First-principles data

formula & symmetry & case & observed & method & remark & work function φ [eV] \\
\hline
trigonal Pt2Ni & P-3m1 & (0001)-oriented surface, 12.9 Å thick & - & WC & - & 5.47 \\
orthorhombic OsRuB4 & Pmm2 & (110)-oriented surface, 9.7 Å thick & - & vdW-DF & - & 5.33 \\
CrNiTe2 & - & (11-20) film, ca. 8 Å thick, outermost tellurium exchanged for selenium & - & DFT-PBE & - & 4.79 \\
orthorhombic Pd2GaSb & Pmn21 & (100)-oriented surface, 7.4 Å thick & - & DFT-PBEsol & - & 4.63 \\
rutile vanadium dioxide & - & (100)-oriented surface, 9.2 Å thick & VO2 (P21/c): work function 4.81 eV & DFT-PBE & - & 5.75 \\
trigonal CoPtCu & P3m1 & (11-20)-oriented surface, 4.0 Å thick & - & DFT-PBEsol & - & 4.98 \\
δ-tungsten mononitride & P-6m2 & (11-20)-oriented surface, 7.2 Å thick & WN (phase not stated): work function 5 eV & DFT-PBE & - & 4.48 \\
hexagonal HfGa & P-6m2 & (11-20)-oriented surface, 6.2 Å thick & - & DFT-PBEsol & - & 3.37 \\
gamma-molybdenum monocarbide & - & (11-20)-oriented surface, 5.8 Å thick & MoC (phase not stated): work function 3.8 eV & DFT-PBEsol & - & 4.10 \\
MnP-type platinum silicide & - & (100)-oriented surface, 5.6 Å thick & PtSi (Pnma): work function 4.97 eV & optB88-vdW & - & 5.19 \\
CuBr2 (copper(II) bromide) & - & neutral V_Cu center in a sheet, supercell of 36 atoms & - & DFT-PBE & doubtful: the cells may be in different spin or electronic states, so their differences needn't come from the stated change & 6.12 \\
tetragonal TiCd & P4/nmm & (100)-oriented surface, 8.6 Å thick & - & DFT (r2SCAN) & - & 3.87 \\
monoclinic ordered NbAs0.5P0.5 & Pc & (010)-oriented surface, 4.8 Å thick & - & HSEsol & - & 4.76 \\
rhombohedral VTiCN & R3m & (11-20)-oriented surface, 7.3 Å thick & - & DFT (LDA) & - & 4.04 \\
tetragonal Hf2MnCo & P4/mmm & (110)-oriented surface, 8.8 Å thick & - & DFT-PBEsol & doubtful & 4.34 \\
tetragonal RuNi & P4/mmm & (101)-oriented surface, 10.6 Å thick & - & BLYP & - & 4.49 \\
tetragonal V2CrFe & P4/mmm & (110)-oriented surface, 6.0 Å thick & - & DFT-PBEsol & doubtful & 4.80 \\
MoPt2-type VPt2 & - & (001)-oriented surface, 16.8 Å thick & - & DFT-PBEsol & - & 5.30 \\
CsCl-type RuSi & Pm-3m & (110) surface, 10.4 Å film & - & PW91 & - & 4.79 \\
hexagonal MoSn2 & P6222 & (0001)-oriented surface, 7.4 Å thick & - & optB88-vdW & - & 4.41 \\
monoclinic TaWSe4 & C2/m & sheet, thickness of 2 layers & - & DFT (LDA) & - & 5.70 \\
rhombohedral LiAg & R-3m & (10-10)-oriented surface, 4.2 Å thick & - & DFT-PBE & - & 3.60 \\
trigonal tellurium & - & (0001)-oriented surface, 8.0 Å thick & Te (hexagonal, P3121): work function 4.95 eV & hybrid DFT (HSE06) & - & 5.16 \\
Ga3NSb2 & I-4m2 & (100) surface, 7.8 Å film & - & RPBE & - & 4.04 \\